Q: What does PBE0-D3(BJ) on r²SCAN+rVV10 geometries give for the reaction Si-O + H2O → Si-OH + H-O of one molecule with one Si-O bond in P2O5-SiO2 glass with an atomic ratio Si:P of 8:1 (model composition Si$_{32}$P$_{4}$O$_{74}$) (one bond selected for low E$_{TS}$, r = 1.63 Å, CN(attacked Si) = 4 O, CN(leaving O) = 2 Si, θ(Si–O–Si) = 126°) (remark: the same calculation in r2SCAN+rVV10 missed its lab check on reaction energies; the glass is a bond-switching model)?
A: The reaction energy relative to the gas-phase molecule and the pristine glass (negative = exothermic) is -0.47 eV.

Task: estimate the ωB97M-V//r²SCAN+rVV10 result for CH4 adsorbed on bare Ge(100), with buckled dimers (p(2×2)) (coverage 0.78 per nm², intact) (remark: the same calculation in r2SCAN+rVV10 missed its lab check).
Answer: adsorption energy, negative when adsorption is favourable -0.23 eV

Q: What does HSE06 + Boltzmann transport with a constant mean free path give for GaPtZr in P$\bar{6}$2m (r2SCAN-relaxed structure) (remark: the same calculation in r2SCAN missed its lab check; so anisotropic that a polycrystal's value can lie far from the mean; numerically unsure, as it hardly conducts in one direction)?
A: The ordinary R$_{H}$ (B ∥ a, B → 0, 295 K) is 0.125 ×10⁻¹⁰ m³/C, the R$_{H}$ (ordinary, B → 0, B ∥ c, T = 295 K, negative if electron-like) is -21.9 ×10⁻¹⁰ m³/C and the directional mean of the ordinary Hall coefficient for ω$_{cτ}$ ≪ 1 at 295 K (R$_{H}$ < 0 for electrons) is -7.20 ×10⁻¹⁰ m³/C.

Q: What does r²SCAN+rVV10 + transition-state theory with a kT/h prefactor give for an O vacancy near the interface of orthorhombic Hf$_{0.5}$Zr$_{0.5}$O$_{2}$(100) on amorphous SiO$_{2}$ (1.8 Å into the amorphous SiO2 from interface 1, total charge 0, reaction: Si-Si + H2O → Si-OH + H-Si) (remark: one path at one site in one model; the bonds that change differ from those named; not checked against measurements)?
A: The log10 of the ZPE-corrected forward rate constant in s⁻¹ at 125 °C is -12.6, the log10 of the ZPE-corrected forward rate constant in s⁻¹ at 400 °C is -2.0, the log10 of the reverse-reaction rate per second with zero-point vibrational energy correction, 125 °C is -8.8 and the log10 of the reverse-reaction rate per second with zero-point vibrational energy correction, 400 °C is 0.3.

Task: estimate the PBEsol result for CaCu2Sn2 in C2/m (r2SCAN structure, axes b < c < a).
Answer: ρ·λ (constant-MFP model, with ρ taken as 3/Tr σ) 14.6 ×10⁻¹⁶ Ω m²

Q: What does HSE06 on r²SCAN+rVV10 geometries give for layered hexagonal (held flat) Al0.75Sc0.25N with La on 2.08% of the cation sites (stress-free, one quasi-random Al35Sc12LaN48 cell) (remark: this method missed its lab check)?
A: The calculated E$_{g}$ (counting any defect levels) is 2.97 eV.

Q: What does transition-state theory on rev-vdW-DF2//r²SCAN+rVV10 give for tetrakis(dimethylamido)hafnium adsorbed on a full inhibitor layer of butylamine (bound by BuNH2 → C4H10N* + ½ H2; 2.5 per nm²), less one molecule per cell, on bare Ru(0001) (1.57 nm² cell, gas at 10 Pa) (remark: not checked against measurements; with estimated vibrations)?
A: The common logarithm of the fraction of sites occupied by the intact molecule at equilibrium at 250 °C, disregarding reactions is -6.2.

Q: What does r2SCAN give for a defect pair of substitutional silicon on the hafnium site and an oxygen monovacancy in ordered Hf$_{0.5}$Zr$_{0.5}$O$_{2}$ in Pc (+2 charge state, polar o-phase, Hf and Zr ordered on alternate (001) planes, O site with O–Hf = 2.04–2.14 Å (×2) and O–Zr = 2.17 Å (×1)) (remark: such values missed their lab check, which had only other elements)?
A: The initial-state Zr 3d core-level binding energy shift relative to the pristine crystal for an atom 2.8 Å from the defect center is 0.50 eV and the initial-state Zr 3d core-level binding energy shift relative to the pristine crystal for an atom 3.7 Å from the defect center is 0.66 eV.

Q: What does r²SCAN-D4/SMD//B3LYP-D4 give for Al-O bond breaking by HCl(aq) in Al$_{2}$O$_{3}$ modeled as an Al(OH)F(H$_{2}$O)-OAl(OH)$_{2}$(H$_{2}$O) cluster (explicit solvation by 3 extra waters, 1 molar etchant in preassociated form, bond from metal to entering group formed first) (remark: this method missed its lab check; the change with temperature is unreliable; the metal has fewer neighbors than in many solids, so may react far more easily than its film; the metal may hold too few waters; ωB97M-V's barriers on metals are below measured ones; forms with a further bridge, which can be much lower, were left out)?
A: The log10 of the Eyring rate constant per bond (s⁻¹) at 80 °C and 1 M preassociated etchant is 2.2.

Task: estimate the optB88-vdW//rev-vdW-DF2 result for Ta5N6 in P63/mcm (remark: not checked against measurements).
Answer: formation enthalpy -1.30 eV/atom

Q: What does HSE06 give for S-site Bi in free-standing 2H-WS$_{2}$ single layer (remark: a lower bound, as the guest's own compounds aren't counted; not checked against measurements)?
A: The E$_{f}$(q = 0), W-rich, μ_Bi = μ(solid Bi) is 1.68 eV and the E$_{f}$(q = 0), S-rich, μ_Bi = μ(solid Bi) is 3.05 eV.

Task: estimate the DD-RSH-CAM result for Ru on Sn's site in rutile SnO2 in P42/mnm.
Answer: nearest-neighbour Ru–O distance, charge state +2 1.88 angstrom, off-center distance of the Ru dopant, charge state +2 0.13 angstrom, nearest-neighbour Ru–O distance, charge state +1 1.94 angstrom, off-center distance of the Ru dopant, charge state +1 0.00 angstrom, nearest-neighbour Ru–O distance, charge state 0 1.99 angstrom and off-center distance of the Ru dopant, charge state 0 0.00 angstrom

Q: What does ωB97M-V//PBE0-D3(BJ) give for the gas-phase reaction WO2Cl2 + H2 → WO2HCl + HCl (remark: not checked against measurements)?
A: The reaction enthalpy change, ΔH$_{rxn}$ (298 K) is 109.6 kJ/mol, the ΔG$_{r}$ at 298 K and 1 bar is 100 kJ/mol, the ΔG$_{r}$ at 500 K and 1 bar is 93 kJ/mol and the ΔG$_{r}$ at 700 K and 1 bar is 88 kJ/mol.

Task: estimate the r2SCAN result for an O atom (bonded to 3 In and 1 Ga; 3.41 Å from the defect) at an O vacancy holding two H (charge +2; as one H on metal and a hydroxyl; the missing O was bonded to 2 In and 2 Zn; nearest metals In at 2.0 Å, Zn at 2.2 Å, In at 2.4 Å, Zn at 2.7 Å and Zn at 3.1 Å) in amorphous In-Ga-Zn oxide (In:Ga:Zn = 3:1:1) (remark: not checked against measurements; a learned potential made the glass; without the cell's charged background, about 0.2 eV higher per unit of positive charge; with the core hole its sign may differ).
Answer: initial-state O 1s binding energy relative to the average for oxygen in the defect-free film -0.05 eV and initial-state ΔBE(O 1s) vs. the same atom without the defect 0.09 eV

Task: estimate the HSE06 result for interstitial H in amorphous InGaZnO4 of low density (4.75 g/cm³) (mean over 4 sites with 2 In around the hydroxyl's O, Fermi level at the conduction band minimum, against ½H2) (remark: a learned potential made the glass; not checked against measurements).
Answer: E$_{form}$, charge state +1 -0.50 eV

Q: What does r2SCAN give for substitutional molybdenum on the aluminum site in α-Al$_{2}$O$_{3}$ (lowest-energy structure taken separately for each charge) (remark: the supercell may bias an open shell's anisotropy; not checked against measurements)?
A: The lowest principal elastic dipole moment at charge +1 and E$_{F}$ = E$_{v}$ (positive sign: defect expands the lattice) is 10.7 eV, the intermediate principal value of the elastic dipole tensor (positive = expansive) for charge state +1, Fermi level at the VBM is 10.7 eV and the P$_{max}$(q = +1, E$_{F}$ = E$_{VBM}$), largest eigenvalue of the elastic dipole tensor (positive = expansion) is 17.9 eV.